Relaxed structures from a DFT study of these cases:
- bis(cyclopentadienyl)ruthenium adsorbed on Si(110), with one H on each top Si atom
- the reaction Si-H* + RuCp2 → Si-Ru(C5H5)* + CpH (RuCp2 = bis(cyclopentadienyl)ruthenium) on Si(110), with one H on each top Si atom
- the reaction RuCp2 → Ru(C5H5)* + C5H5* (opening one of the surface's Si-Si bonds; RuCp2 = bis(cyclopentadienyl)ruthenium) on Si(110), with one H on each top Si atom

They can include metastable forms and reference structures, such as a clean host or a free molecule. Learned potentials proposed many of the starting structures, and made any amorphous part.

A slab (C10H34RuSi60), relaxed in r2SCAN+rVV10 with the first 24 atoms held:
105
Lattice="11.531 0 0 0 10.8715 0 0 0 30" pbc="T T F"
H 0 0.874 6
H 3.844 0.874 6
H 7.687 0.874 6
H 1.922 3.203 6
H 5.766 3.203 6
H 9.609 3.203 6
H 0 6.309 6
H 3.844 6.309 6
H 7.687 6.309 6
H 1.922 8.639 6
H 5.766 8.639 6
H 9.609 8.639 6
Si 0 0 7.214
Si 3.844 0 7.214
Si 7.687 0 7.214
Si 1.922 4.077 7.214
Si 5.766 4.077 7.214
Si 9.609 4.077 7.214
Si 0 5.436 7.214
Si 3.844 5.436 7.214
Si 7.687 5.436 7.214
Si 1.922 9.513 7.214
Si 5.766 9.513 7.214
Si 9.609 9.513 7.214
Si 0.007 1.358 9.135
Si 3.824 1.372 9.119
Si 7.707 1.38 9.116
Si 5.761 2.704 9.114
Si 9.629 2.722 9.135
Si 0.004 6.774 9.142
Si 3.835 6.788 9.144
Si 7.685 6.795 9.106
Si 9.615 8.145 9.126
Si 1.909 8.155 9.137
Si 5.761 8.153 9.108
Si 1.918 2.735 9.16
Si 5.772 9.615 10.939
Si 3.805 0.017 11.028
Si 7.717 0.046 11.04
Si 5.762 4.037 11.037
Si 7.694 5.381 10.972
Si 9.607 9.517 11.035
Si 11.501 0.033 11.08
Si 1.939 4.043 11.144
Si 9.618 4.05 11.082
Si 0.015 5.405 11.069
Si 3.855 5.41 11.066
Si 1.896 9.525 11.056
Si 7.656 6.797 12.793
Si 5.817 8.231 12.762
Si 5.723 2.634 12.935
Si 3.936 6.852 12.908
Si 9.608 8.112 12.916
Si 3.835 1.258 13.024
Si 7.689 1.349 13.015
Si 11.477 1.39 13.035
Si 0.034 6.798 12.953
Si 1.966 8.144 12.959
Si 1.926 2.675 13.111
Si 9.543 2.828 13.114
Si 5.722 4.038 14.778
Si 7.369 5.68 14.811
Si 9.637 9.446 14.838
Si 11.457 5.545 14.924
Si 5.91 9.243 14.861
Si 1.969 9.476 14.892
Si 3.999 10.667 14.892
Si 0.014 10.786 14.877
Si 7.703 10.769 14.884
Si 9.392 4.413 14.978
Si 4.432 5.952 15.027
Si 1.286 3.642 15.212
H 7.374 7.641 15.416
H 0.188 2.705 15.572
H 4.732 7.753 15.615
H 3.142 5.88 15.778
H 4.095 0.675 16.099
H 7.686 0.727 16.133
H 5.826 3.309 16.084
H 0.035 6.484 16.081
H 1.915 8.572 16.088
H 9.652 8.567 16.051
H 11.468 0.655 16.17
H 9.37 3.572 16.218
Ru 6.101 7.259 16.331
H 3.429 3.663 16.514
C 2.388 3.526 16.818
H 2.351 1.271 17.084
C 2.076 2.236 17.48
H 1.882 5.607 17.588
C 1.824 4.541 17.748
H 7.447 5.212 18.059
C 6.868 6.12 18.124
H 8.437 7.719 18.105
H 4.76 5.375 18.24
C 5.451 6.205 18.218
C 7.393 7.452 18.161
C 5.103 7.588 18.307
C 6.305 8.356 18.295
H 4.101 7.981 18.395
H 6.375 9.431 18.367
C 1.352 2.474 18.6
C 1.191 3.902 18.764
H 0.945 1.723 19.263
H 0.646 4.378 19.568
